compound & symmetry & case & method & remark & result \\
\hline
Ba$_2$SrReO$_6$ & C2/m & neutral barium monovacancy, periodic cell with 30 atoms & DFT (PBEsol) & - & density of electronic states g(E) within roughly 0.4 eV on either side of the Fermi level 0.359 states/eV per atom \\
La$_2$SbTe$_3$ & P4/nmm & - & DFT (PBEsol) & - & density of electronic states g(E) within roughly 0.4 eV on either side of the Fermi level 0.209 states/eV per atom; isotropic shear modulus μ (Hill approximation) 32.83 GPa; VRH Young's modulus 83.44 GPa; elastic modulus C$_{11}$ 102.3 GPa; elastic modulus C$_{12}$ 56.81 GPa; elastic modulus C$_{13}$ 33.86 GPa \\
Zr$_2$TaMoC$_4$ & P1 & niobium-on-tantalum substitution, substituted fraction x = 1/4 & BLYP & doubtful: the cells may differ in a second way, such as a distortion that only some of them made, so their differences needn't come from the stated change & density of electronic states g(E) within roughly 0.4 eV on either side of the Fermi level 0.349 states/eV per atom \\
Hf$_4$AuGeN$_2$ & P$\bar{6}$m2 & - & DFT (PBEsol) & - & density of electronic states g(E) within roughly 0.4 eV on either side of the Fermi level 0.398 states/eV per atom \\
Sc$_4$CuC$_2$Sb & P$\bar{6}$m2 & arsenic-on-antimony substitution, substituted fraction x = 1/4 & r2SCAN+SOC & - & density of electronic states g(E) within roughly 0.4 eV on either side of the Fermi level 0.492 states/eV per atom \\
MgYAlGe2 & P3m1 & As substituting for Ge (next to 1 Al, 3 Mg and 3 Y), 1 in 12 & hybrid DFT (HSE06) & doubtful & density of electronic states g(E) within roughly 0.4 eV on either side of the Fermi level 0.136 states/eV per atom \\
δ-AuSn & P63/mmc & Ti substituting for Sn, 12.5% Ti & GAM & - & density of electronic states g(E) within roughly 0.4 eV on either side of the Fermi level 0.643 states/eV per atom \\
MgScRhIn$_3$ & Pmma & tantalum-on-scandium substitution, substituted fraction x = 1/4 & MS-B86bl & - & density of electronic states g(E) within roughly 0.4 eV on either side of the Fermi level 0.424 states/eV per atom \\
Y4GeBiSe2 & P2/m & P substituting for Bi, 1 in 4 & DFT-LDA & - & density of electronic states g(E) within roughly 0.4 eV on either side of the Fermi level 0.273 states/eV per atom \\
Sr$_2$MgCu$_3$As$_4$ & P$\bar{4}$m2 & germanium-on-arsenic substitution (site 2 of 3), substituted fraction x = 1/16 & vdW-DF-cx & - & density of electronic states g(E) within roughly 0.4 eV on either side of the Fermi level 0.185 states/eV per atom \\
Hf5Sn3 & P63/mcm & neutral B interstitial, 32-atom cell & BEEF-vdW & - & density of electronic states g(E) within roughly 0.4 eV on either side of the Fermi level 0.602 states/eV per atom \\
Ba$_3$Ga$_5$ & P6$_3$/mmc & neutral barium monovacancy (18-fold site), periodic cell with 32 atoms & DFT (r2SCAN) & - & density of electronic states g(E) within roughly 0.4 eV on either side of the Fermi level 0.394 states/eV per atom \\
TiPd$_2$ & C2/m & - & DFT (r2SCAN) & - & density of electronic states g(E) within roughly 0.4 eV on either side of the Fermi level 0.559 states/eV per atom \\
ordered Mg$_{0.5}$Zn$_{0.5}$Ag & Fm$\bar{3}$m & cadmium-on-magnesium substitution, substituted fraction x = 1/8 & DFT (r2SCAN) & - & density of electronic states g(E) within roughly 0.4 eV on either side of the Fermi level 0.264 states/eV per atom \\
Sc$_3$GeN & Cmcm & - & DFT-LDA & - & density of electronic states g(E) within roughly 0.4 eV on either side of the Fermi level 0.726 states/eV per atom \\
Mo$_3$B$_2$ & P4/mbm & silicon-on-molybdenum substitution (6-fold site), substituted fraction x = 1/18 & DFT (r2SCAN) & - & density of electronic states g(E) within roughly 0.4 eV on either side of the Fermi level 0.470 states/eV per atom \\
Zr$_2$Ti$_4$NbN$_7$ & Immm & manganese-on-titanium substitution (site 1 of 2), 12.5% Mn substitution & r2SCAN+rVV10 & - & density of electronic states g(E) within roughly 0.4 eV on either side of the Fermi level 0.368 states/eV per atom; degree of spin polarisation around E$_F$ -1.08 %; net spin magnetisation per cell 4.5 μB; highest spin moment of any atom 4.018 μB \\
Mo2V2S7Te & P3m1 & neutral Te-on-S antisite (site 6 of 7), 36-atom cell & HSE06+D3(BJ) & doubtful & density of electronic states g(E) within roughly 0.4 eV on either side of the Fermi level 0.072 states/eV per atom \\
Ti$_3$NbN$_4$ & Pm$\bar{3}$m & tantalum-on-niobium substitution, substituted fraction x = 1/4 & hybrid DFT (HSE06) & - & density of electronic states g(E) within roughly 0.4 eV on either side of the Fermi level 0.351 states/eV per atom \\
Nb$_3$Mo$_{13}$ & Pm$\bar{3}$m & - & r2SCAN+D3(BJ)-ATM & doubtful & density of electronic states g(E) within roughly 0.4 eV on either side of the Fermi level 0.455 states/eV per atom \\
Ti$_2$Ag & I4/mmm & palladium-on-silver substitution, substituted fraction x = 1/9 & DFT-LDA & - & density of electronic states g(E) within roughly 0.4 eV on either side of the Fermi level 0.829 states/eV per atom \\
VW$_2$MoSi$_8$ & P4/mmm & neutral silicon-on-molybdenum antisite, periodic cell with 48 atoms & hybrid DFT (HSE06) & - & density of electronic states g(E) within roughly 0.4 eV on either side of the Fermi level 0.206 states/eV per atom \\
Ta2RuCo3 & P63/mmc & neutral Ru vacancy, 36-atom cell & DFT (r2SCAN) & - & density of electronic states g(E) within roughly 0.4 eV on either side of the Fermi level 1.070 states/eV per atom; degree of spin polarisation around E$_F$ -12.60 %; net spin magnetisation per cell 26.51 μB; highest spin moment of any atom 1.755 μB \\
Ti$_3$NiGe$_2$Si$_2$ & Pm & vanadium-on-titanium substitution (6-fold site), substituted fraction x = 1/12 & DFT (r2SCAN) & - & density of electronic states g(E) within roughly 0.4 eV on either side of the Fermi level 0.541 states/eV per atom \\